{"compound": "rhombohedral barium nickel vanadium oxide (BaNi2V2O8)", "space_group": "R-3", "method": "r2SCAN+U", "formation energy [eV per atom]": -2.31}
{"compound": "Ga2GeO4", "space_group": "Ama2", "method": "DFT (r2SCAN)", "formation energy [eV per atom]": -1.76}
{"compound": "orthorhombic zirconium gallium nitride (Zr4GaN2)", "space_group": "Cmcm", "method": "DFT (r2SCAN)", "formation energy [eV per atom]": -1.37}
{"compound": "CdSe1−xTex (x = 0.75)", "space_group": "P63mc", "system": "statistically disordered mixed crystal", "method": "r2SCAN+rVV10", "formation energy [eV per atom]": -0.56}